First-principles data

diffusion Monte Carlo on cohesion (with LDA's fixed nodes) run on CdGaAsS (R3m) finished: DMC cohesive energy = 3.06 eV atom⁻¹
diffusion Monte Carlo on cohesion (with LDA's fixed nodes) run on rock-salt BaO (Fm-3m) finished: DMC cohesive energy = 5.04 eV atom⁻¹ [measured: cohesive energy = 983 kJ/mol (298.15 K, enthalpy of atomisation at 298 K)]
diffusion Monte Carlo on cohesion (with LDA's fixed nodes) run on B2S2O9 (C2) finished: DMC cohesive energy = 5.01 eV atom⁻¹
diffusion Monte Carlo on cohesion (with LDA's fixed nodes) run on BaMgTe2 (Pnma) finished: DMC cohesive energy = 3.62 eV atom⁻¹
diffusion Monte Carlo on cohesion (with LDA's fixed nodes) run on F2O2Te (P21/c) finished: DMC cohesive energy = 3.14 eV atom⁻¹
diffusion Monte Carlo on cohesion (with LDA's fixed nodes) run on Ba3P4 (Fdd2) finished: DMC cohesive energy = 3.84 eV atom⁻¹
diffusion Monte Carlo on cohesion (with LDA's fixed nodes) run on Sb2TeS2 (R3m) finished: DMC cohesive energy = 2.93 eV atom⁻¹
diffusion Monte Carlo on cohesion (with LDA's fixed nodes) run on SiTe2 (Ibam) finished: DMC cohesive energy = 3.28 eV atom⁻¹
diffusion Monte Carlo on cohesion (with LDA's fixed nodes) run on CsI3Sr (Cmcm) finished: DMC cohesive energy = 3.33 eV atom⁻¹
diffusion Monte Carlo on cohesion (with LDA's fixed nodes) run on Na2O (Fm-3m) finished: DMC cohesive energy = 3.05 eV atom⁻¹ [measured: cohesive energy = 210.8 kcal/mol, or 3.047 eV per atom (antifluorite)]
diffusion Monte Carlo on cohesion (with LDA's fixed nodes) run on B46C13 (P1) finished: DMC cohesive energy = 6.47 eV atom⁻¹
diffusion Monte Carlo on cohesion (with LDA's fixed nodes) run on AlBe2F7 (R-3) finished: DMC cohesive energy = 5.34 eV atom⁻¹